DFT results

* ordered Na₀.₅Li₀.₅Ta₀.₅Nb₀.₅O₃ in R3, #146, neutral lithium antisite on the sodium site (Li_Na), vs. pure elements, 40 atoms/cell: LDA (remark: doubtful: it includes the strain energy of another functional's geometry) E_form -0.11 eV
* ordered Mg₀.₅Zn₀.₅SnO₃ in R3, #146, neutral zinc antisite on the tin site (Zn_Sn) (site 2 of 2), vs. pure elements, 40 atoms/cell: PBEsol E_form 4.29 eV
* AuLiAsCl in Pmmn, #59, neutral arsenic vacancy (V_As), vs. pure elements, 32 atoms/cell: PET-OMAD-S (machine-learned potential) E_form 0.95 eV
* ScInAlN₃ (scandium indium aluminum nitride) in P3m1, #156, neutral aluminum vacancy (V_Al), vs. pure elements, 24 atoms/cell: LDA (remark: doubtful: it includes the strain energy of another functional's geometry) E_form 7.92 eV
* CsCl-type RhMg, neutral magnesium vacancy (V_Mg), 32-atom simulation cell, Mg-rich chemical potentials: PBE E_form 3.44 eV
* Cu in Fm-3m, neutral Cu vacancy, 27-atom cell, from the pure elements: PET-MAD-S 1.6 (machine-learned potential) E_form 1.20 eV; vs experiment: Cu (Fm-3m): vacancy formation energy 1.28 eV (best value from quenching and positron annihilation)
* Ta₂O₂F₃ in C2/c, #15, neutral tantalum vacancy (V_Ta), vs. pure elements, 28 atoms/cell: r²SCAN+SOC (remark: doubtful: it includes the strain energy of another functional's geometry) E_form 0.49 eV
* calcite-type InBO₃, neutral indium vacancy (V_In), vs. pure elements, 40 atoms/cell: r2SCAN E_form 10.59 eV
* Sc4InAl3N8 in C2/m, neutral H interstitial, 48-atom cell, from the pure elements: SevenNet-l3i5 (machine-learned potential) E_form 0.72 eV
* hcp Mg, neutral lattice vacancy (V_Mg), vs. pure elements, 36 atoms/cell: PBEsol E_form 0.90 eV; vs experiment: Mg (P63/mmc): vacancy formation energy 0.9 eV
* Ru-Al compound Ru₂Al₃ in I4/mmm, #139, neutral aluminum vacancy (V_Al) (next to 9 Al and 5 Ru), 25-atom simulation cell, Al-rich chemical potentials: r2SCAN E_form 3.28 eV
* ordered Sn₀.₂Si₀.₈C in Cm, #8, neutral carbon vacancy (V_C) (site 1 of 5), vs. pure elements, 30 atoms/cell: LDA (remark: doubtful: it includes the strain energy of another functional's geometry) E_form 4.70 eV
* HfSSe in P3m1, neutral S vacancy (site 1 of 4), 36-atom cell, from the pure elements: optB88-vdW (remark: doubtful: it includes the strain energy of another functional's geometry) E_form 4.44 eV
* WMoS3Se in P3m1, neutral S vacancy (site 3 of 6), 36-atom cell, from the pure elements: optB88-vdW (remark: doubtful: it includes the strain energy of another functional's geometry) E_form 3.24 eV
* hexagonal LaCl₃, neutral chlorine vacancy (V_Cl), 24-atom simulation cell, La-rich chemical potentials: MACE-MPA-0 (machine-learned potential) E_form -0.30 eV
* GeHfO4 in P63mc, neutral O vacancy (site 2 of 2), 36-atom cell, from the pure elements: MACE-MPA-0 (machine-learned potential) E_form 4.52 eV
* beta-ZrSi, neutral oxygen interstitial (Oᵢ), 24-atom simulation cell, Zr-rich chemical potentials: LDA (remark: doubtful: it includes the strain energy of another functional's geometry) E_form -3.14 eV
* MoHfCN in P3m1, #156, neutral carbon vacancy (V_C), vs. pure elements, 36 atoms/cell: MACE-MPA-0 (machine-learned potential) (remark: doubtful: it relaxed to a cell whose proportions differ from the given one's by over 8%) E_form 0.71 eV
* Bi5SbSeTe8, neutral Se-on-Te antisite (site 2 of 8) in a sheet, 30-atom cell, from the pure elements: r²SCAN+D4 (remark: doubtful: it includes the strain energy of another functional's geometry) E_form -0.14 eV
* 3C-SiC in F-43m, neutral C vacancy, 54-atom cell, Si-rich: PET-OMat-S (machine-learned potential) E_form 2.96 eV
* Ge3As4 in P31c, neutral As-on-Ge antisite (site 2 of 2), 28-atom cell, Ge-rich: PBEsol E_form 0.24 eV
* In₃GaAl₂N₆ (indium gallium aluminum nitride) in P3m1, #156, neutral aluminum antisite on the indium site (Al_In) (site 3 of 3), vs. pure elements, 36 atoms/cell: PET-OMat-S (machine-learned potential) E_form -3.31 eV
* Cd₃S₂Se in Cm, #8, neutral selenium vacancy (V_Se) (site 2 of 2), vs. pure elements, 36 atoms/cell: r2SCAN (remark: doubtful: it includes the strain energy of another functional's geometry) E_form 2.59 eV
* VTiGe₂Si₂ in F222, #22, neutral germanium vacancy (Vac_Ge), vs. pure elements, 36 atoms/cell: r²SCAN+rVV10+SOC (remark: doubtful: it includes the strain energy of another functional's geometry) E_form 1.34 eV